Simulation summary

We ran ωB97X-D3(BJ) on gaseous SiCl2(OiPr) (name: dichloro(isopropoxo)silicon) and found that its Hirshfeld spin population of the OiPr group is 0.11.

We ran optB88-vdW//rev-vdW-DF2 on the bond scission of adsorbed CH3O that gives HCHO* and H* on ruthenium (10-11) (remark: not checked against measurements) and found that its reaction energy E_rxn, non-interacting separate adsorbates is -0.21 eV.

We ran rev-vdW-DF2//r²SCAN+rVV10 on Ti(NMe2)4 adsorbed on bare anatase TiO2(101) (coverage 0.52 per nm², reacted: split into TiC6H18N3 (on O and Ti) and C2H6N (on Ti), 1 Ti-N bond opened) (remark: not checked against measurements; other products may be lower) and found that its reactive adsorption energy relative to the gas-phase molecule (negative = exothermic) is -1.93 eV.

We ran HSE06-D3//r²SCAN+rVV10 on atomic H adsorbed on chlorinated α-Al2O3(0001), with 5.1 terminal Cl and 5.1 bridging OH per nm² (θ = 0.73 nm⁻²) (remark: not checked against measurements) and found that its adsorption energy (negative if bound) is -0.07 eV and its binding energy relative to ½ H2 (negative = more stable than ½ H2) is 2.19 eV.

We ran r²SCAN-D4//ωB97X-D3(BJ) on gaseous RuO2F (name: fluorodioxoruthenium) (remark: not checked against measurements; the double hybrid and the other functionals disagree; a ground state's spin is unsure) and found that its adiabatic ionization energy is 10.59 eV.

We ran DFT-PBEsol on a 6-atom Pt cluster on CH3-terminated Si(111), with one CH3 per top-layer Si atom (putative global minimum, unreacted with the surface) (remark: the same calculation in r2SCAN+rVV10 missed its lab check; a larger cell may hold a lower, longer shape; rests on an intact structure that is metastable against reacting with the surface; the program warned about an electronic state) and found that its per-atom atomisation energy of the adsorbed cluster into gas-phase atoms, leaving the clean slab is 3.91 eV.

When the band of the C-O stretch of CO bonded to Mo (the higher in wavenumber of 2 such; one mode per cell) at the reacting site after the step Mo(CO)6 → Mo(CO)5* + CO on α-cristobalite SiO2(101) with 4.9 single silanols per nm² (1.6 nm² cell) is calculated with rev-vdW-DF2 (remark: not checked against measurements; the product may have lower forms), the IR intensity per cell with the field normal to the surface is 54 km/mol.

When the gas-phase reaction Mo(NMe2)4 + HF → MoF(NMe2)3 + HNMe2 is calculated with transition-state theory on PBE0-D3(BJ)//ωB97M-V (remark: not checked against measurements; the saddle lies below the separated products; the reactants first form a complex; a lower saddle may have been missed; the barrier from the reactants' complex may be much higher), the decadic logarithm of the rate per molecule (s⁻¹) at T = 300 °C with 100 Pa of the co-reactant is 6.4 and the decadic logarithm of the rate per molecule (s⁻¹) at T = 400 °C with 100 Pa of the co-reactant is 5.9.

When the reactant complex of the gas-phase ligand exchange Ir(C2H4)2Cp + AlH3 → IrH(C2H4)2 + AlH2Cp (singlet spin state) is calculated with ωB97X-D3(BJ), the Ir-C bond length (bond that breaks during the reaction) is 2.20 Å, the Mayer bond order (MBO) of the Ir–C bond cleaved during the reaction is 2.07, the Al-H bond length (bond that breaks during the reaction) is 1.61 Å, the Mayer bond order (MBO) of the Al–H bond cleaved during the reaction is 0.94, the iridium–hydrogen distance for the bond that the reaction forms is 3.40 Å and the Ir-H Mayer bond order (bond formed by the reaction) is 0.00.

When an antiparallel bilayer of GaSe in AbbA BaaB stacking (anion positions in capital letters, lowest atomic plane first) is calculated with optB86b-vdW (remark: not checked against measurements; sensitive to the choice of valence shells), the interlayer distance between facing atomic planes is 3.244 Å.

When the reaction BuSH → SBu* + H* (by S-H scission; BuSH = butanethiol) on bare NiSi(010), in the setting Pnma, whose b is the shortest axis (1.13 nm² cell) is calculated with RPBE//r²SCAN+rVV10 (remark: r2SCAN+rVV10 missed its lab check on barriers; the slab has a lower form), the E_a from the adsorbed state is 0.05 eV and the TS energy relative to separated reactants is -0.07 eV.

When the reaction [C6H6N]* + MoO2Cl2 → Cl* + [C6H6N]MoO2Cl at a full inhibitor layer of aniline (bound by aniline + OH* → C6H6N* + H2O; 4.3 per nm²) on amorphous InGaZnO4 with 6.9 OH per nm² (1.16 nm² cell, gas at 10 Pa) is calculated with transition-state theory on optB88-vdW//r²SCAN+rVV10 (remark: not checked against measurements; from a constrained structure, not a true saddle; one patch of a glass that a learned potential made; the slab has a lower form; with estimated vibrations), the Arrhenius activation energy of the surface reaction starting from the adsorbed state at 400 °C is 0.80 eV, the decadic logarithm of the rate coefficient in s⁻¹ for reaction out of the adsorbed state at 400 °C is 6.7, the log10 of the rate constant of the reverse reaction in s⁻¹ at 400 °C is 5.0 and the decadic logarithm of the reaction probability per incident molecule at 400 °C is -5.3.